Computed values

crystal & system & functional & remark & result \\
\hline
β-Si3N4(0001) with 6.0 NH2 and 6.0 NH per nm², then modified (NH2 replaced by Cl: 0.7 per nm²) & recoil ejection of SiCl from the surface, kick along the outward normal to the group SiCl as a whole, which has 3 Si-N bonds to the surface and whose Si lies 2.30 Å below the highest atom, 1.50 nm² cell at 0 K & HSE06 on r²SCAN geometries & not checked against measurements & energy required to fully detach neutral SiCl without re-optimisation of either fragment 12.93 eV \\
initially clean Al(110) with 8.9 F atoms added per nm² & recoil ejection of AlF from the surface, kick along the outward normal to the group AlF as a whole with ligands that it shared with its neighbours, which has 7 Al-Al and 1 F-Al bonds to the surface and whose Al lies 4.31 Å below the highest atom, 0.90 nm² cell at 0 K & RPBE on r²SCAN geometries & the same calculation in r2SCAN missed its lab check on differences between elements' cohesive energies & energy required to fully detach neutral AlF without re-optimisation of either fragment 3.42 eV \\
reconstructed m-HfO$_{2}$(001) (initially bare) with 0.9 per nm² of O→2 F substitutions & recoil ejection of HfF from the surface, outward kick normal to the surface on all of HfF including shared ligands, 6 Hf-O and 1 F-Hf bonds to the surface, Hf 1.42 Å below the highest atom, A = 1.06 nm², T = 0 K & PBEsol on r²SCAN geometries & not checked against measurements & energy required to fully detach neutral HfF without re-optimisation of either fragment 23.06 eV \\
Si0.5Ge0.5(100), with OH on each dimer's Si and H on its Ge, on alternate sides of the row & recoil ejection of GeH from the surface, kick along the outward normal to the group GeH as a whole, which has 2 Ge-Ge and 1 Ge-Si bonds to the surface and whose Ge lies 2.09 Å below the highest atom, 1.22 nm² cell at 0 K & PBEsol on r²SCAN geometries & not checked against measurements & energy required to fully detach neutral GeH without re-optimisation of either fragment 5.81 eV \\
initially clean W(110) with 7.1 Cl atoms added per nm² & recoil ejection of WCl from the surface, outward kick normal to the surface on all of WCl including shared ligands, 10 W-W, 1 W-Cl, 2 Cl-W bonds to the surface, W 1.93 Å below the highest atom, A = 0.85 nm², T = 0 K & RPBE on r²SCAN geometries & the same calculation in r2SCAN missed its lab check on differences between elements' cohesive energies & energy required to fully detach neutral WCl without re-optimisation of either fragment 9.16 eV \\
clean HfN(100) & recoil ejection of Hf from the surface, PKA: Hf with 5 Hf–N bonds to the surface, depth from topmost atom: 0.14 Å, direction: outward normal, cell: 0.82 nm², temperature: 0 K & RPBE on r²SCAN geometries & not checked against measurements & single-point removal energy of neutral Hf with no geometry optimization 8.46 eV \\
amorphous Si$_{2}$N$_{2}$O with NH$_{2}$, OH and NH at 1.7, 3.4 and 3.4 per nm² respectively & recoil ejection of Si(OH) from the surface, outward normal recoil direction for the entire Si(OH) unit, held by 1 Si-O and 2 Si-N bonds to the surface, Si 2.26 Å below the uppermost atom, 1.18 nm² slab at 0 K & RPBE on r²SCAN geometries & not checked against measurements; a learned potential made the glass & energy required to fully detach neutral Si(OH) without re-optimisation of either fragment 12.28 eV \\
initially clean Cu(111) with 4.6 I atoms added per nm² & recoil ejection of I from the surface, PKA: outermost I with 3 I–Cu bonds to the surface, direction: outward normal, cell: 0.66 nm², temperature: 0 K & RPBE on r²SCAN geometries & the same calculation in r2SCAN missed its lab check on differences between elements' cohesive energies & single-point removal energy of neutral I with no geometry optimization 2.15 eV \\
initially bare diamond(100), with symmetric dimers (2×1), then modified (added F: 7.9 per nm²) & recoil ejection of F from the surface, outermost F atom with 1 F-C bond to the surface, recoil along the outward surface normal, 1.01 nm² cell, 0 K & RPBE on r²SCAN geometries & the same calculation in r2SCAN missed its lab check on differences between elements' cohesive energies & single-point removal energy of neutral F with no geometry optimization 4.88 eV \\
clean GaN(10$\bar{1}$0) & recoil ejection of N from the surface, PKA: N with 4 N–Ga bonds to the surface, depth from topmost atom: 0.91 Å, direction: outward normal, cell: 0.99 nm², temperature: 0 K & r2SCAN & not checked against measurements & single-point removal energy of neutral N with no geometry optimization 8.16 eV \\
initially bare monoclinic ZrO2(-111), then modified (O replaced by 2 F: 0.8 per nm²) & recoil ejection of ZrF from the surface, kick along the outward normal to the group ZrF as a whole with ligands that it shared with its neighbours, which has 5 Zr-O, 1 Zr-F and 1 F-Zr bonds to the surface and whose Zr lies 1.15 Å below the highest atom, 1.33 nm² cell at 0 K & HSE06 on r²SCAN geometries & not checked against measurements & energy required to fully detach neutral ZrF without re-optimisation of either fragment 21.09 eV \\
clean Si(100)-p(2×2) buckled-dimer surface after addition of 0.8 HBr per nm² & recoil ejection of SiH from the surface, entire SiH fragment knocked perpendicularly away from the surface, initially held by 3 Si–Si bonds with its Si atom 2.02 Å lower than the highest atom, lateral cell area 1.18 nm², 0 K & r2SCAN & this method missed its lab check on differences between elements' cohesive energies & energy required to fully detach neutral SiH without re-optimisation of either fragment 6.72 eV \\